According to MACE-MPA-0 (machine-learned potential), Cd5S3Te2 (I-4m2, No. 119) has a formation energy of -0.56 eV/atom.
At the DFT-LDA level, PbB2ZrSO5 (P1, No. 1) shows a formation energy of -2.41 eV/atom.
At the HSE level, TiRh2 (Cmmm, No. 65) (-0.5% biaxial strain in the (001) plane) shows a calculated Eg of 0.00 eV.
At the GGA-PBEsol level, ZrAgGa (Amm2, No. 38) (remark: doubtful: it relaxed to a cell whose proportions differ from the given one's by over 8%) shows a DOS within ~0.4 eV of EF of 0.621 states/eV per atom and a frequency of the highest optical mode at Γ in the computed cell of 230.9 cm⁻¹.